Simulation summary

We ran r2SCAN+D3(BJ) on LaTeF (space group P-6m2) and found that its average volume per atom is 24.0 Å^3/atom.
We ran HSE06 on Zn3V2O8 (space group P-1) and found that its average volume per atom is 12.6 Å^3/atom.